First-principles data

Within r2SCAN+U+rVV10, FeO (space group Immm) is found to have a mass per unit volume of 5.90 g/cm^3 and a formation energy with respect to competing phases of 22 meV atom⁻¹. When FeO (wuestite, Fm-3m) is measured, the density is 6 g/cm³.
Within DFT-r2SCAN, cesium iodate (CsIO3) (space group Pmn2_1, orthorhombic) is found to have a mass per unit volume of 4.96 g/cm^3, a formation energy with respect to competing phases of -84 meV atom⁻¹ and a cohesive energy of 3.11 eV/atom. In experiments on CsIO3 (phase not stated), the density is 4.85 g/cm³ (298 K).
Within DFT-r2SCAN, Li2LuScO4 (space group I-4m2, tetragonal) is found to have a mass per unit volume of 5.63 g/cm^3, a formation energy with respect to competing phases of 15 meV atom⁻¹ and a cohesive energy of 6.06 eV/atom.
Mn2Pt2Al (space group I4/mmm, tetragonal) was studied in DFT-r2SCAN, where its mass per unit volume equals 12.00 g/cm^3, its formation energy with respect to competing phases equals 59 meV atom⁻¹, its cohesive energy equals 5.02 eV/atom and its density of states at the Fermi level equals 0.32 per eV per atom.
Ca2Fe3O8 (space group C2/m, monoclinic) was studied in DFT-r2SCAN, where its mass per unit volume equals 4.07 g/cm^3, its formation energy with respect to competing phases equals 50 meV atom⁻¹ and its cohesive energy equals 5.17 eV/atom.
Within r2SCAN+rVV10, BiAlCl6 (space group P21) is found to have a mass per unit volume of 3.28 g/cm^3, a formation energy with respect to competing phases of 50 meV atom⁻¹ and a cohesive energy of 3.26 eV/atom.
Au2CdSn7 (space group R3m, rhombohedral) was studied in DFT-PBEsol, where its mass per unit volume equals 7.59 g/cm^3 and its density of states at the Fermi level equals 0.28 per eV per atom.
zinc hydroxide (Zn(OH)2) (space group P2_1, monoclinic) was studied in r2SCAN+rVV10, where its mass per unit volume equals 3.94 g/cm^3, its formation energy with respect to competing phases equals 29 meV atom⁻¹ and its cohesive energy equals 3.69 eV/atom. Experiment gives Zn(OH)2 (orthorhombic, P212121) a density of 3.053 g/cm³ (298 K).